Simulation summary

rhombohedral Ca-Pd-Pt-Ag compound Ca₄Pd₂PtAg (space group R-3m) was studied in r²SCAN, where its V_zz(Pt) equals 1.46 ×10²¹ V/m² and its asymmetry parameter of the electric field gradient at Pt equals 0.00. tetragonal strontium iron germanide (SrFeGe) (space group P4/nmm) was studied in r²SCAN+SOC, where its orbital moment μ_L of Fe with magnetisation parallel to [1 −1 0] equals 0.065 μB and its m_orb(Fe) for M ∥ c equals 0.067 μB. The (20-1) surface of BiO2 (space group C2/c) (ending in half a plane of Bi over 2 O) was studied in r²SCAN, where its surface energy per unit area equals 0.63 J m⁻². Within G0W0 from r²SCAN, tetragonal BaCuSeF (space group P4/nmm) (on the r2SCAN structure) is found to have a computed energy band gap of 2.91 eV. Measurements on it find a band gap of 3.0 eV (P4/nmm, 298 K, bulk, undoped). Within r²SCAN with HSE06 band edges, Cl on O's site in LiNbO3-type ZnGeO3 (space group R3c) (in the growth that favours it most) (remark: further charges may be stable) is found to have a formation energy (E_F = E_g/2) of 1.97 eV. O on the P site (OP) in α-iron tetraphosphide (site 4e at 0.35 0.11 0.15) was studied in HSE, where its (+1/0) donor level above the valence band equals 1.13 eV, its donor ionization energy (+1/0) equals 0.91 eV, its acceptor ionization energy (0/−1) equals 1.44 eV and its (0/−1) acceptor level below the conduction band equals 0.60 eV. Within r²SCAN, Rh2SbO6 (space group P42/mnm) is found to have a spin stiffness D of 233 meV Å² and an exchange stiffness constant A_ex of 0.93 pJ/m. Bi₂Se₃ monolayer on an Ag (100) electrode was studied in r²SCAN+rVV10 with HSE06 band edges (remark: this method failed a lab check: a barrier's change between two contacts, against spectra), where its barrier height Φ_Bn equals -1.026 eV. Within r²SCAN, BaSr2Pt7B2 (space group R-3m) is found to have a V_zz(B) of -0.06 ×10²¹ V/m². tetragonal Cr-Pd-In compound Cr₂Pd₉In (space group P4/mmm) was studied in r²SCAN+SOC, where its MAE per unit volume equals -0.23 MJ/m³ and its magnetic anisotropy energy (MAE) equals -0.13 meV per magnetic atom. BaLaCuO4 (space group I4mm) was studied in r²SCAN, where its square root of the c-axis mean-square displacement (MSD) of Ba at 298 K equals 0.065 Å, its rms vibrational amplitude of barium in a direction perpendicular to c at 298 K equals 0.074 Å, its square root of the c-axis mean-square displacement (MSD) of La at 298 K equals 0.067 Å, its rms vibrational amplitude of lanthanum in a direction perpendicular to c at 298 K equals 0.075 Å, its square root of the c-axis mean-square displacement (MSD) of Cu at 298 K equals 0.083 Å and its rms vibrational amplitude of copper in a direction perpendicular to c at 298 K equals 0.057 Å. MnTe (space group F-43m) was studied in r²SCAN+rVV10, where its Mn root mean square displacement (1D RMSD) at 0 K equals 0.054 Å and its Te root mean square displacement (1D RMSD) at 0 K equals 0.045 Å.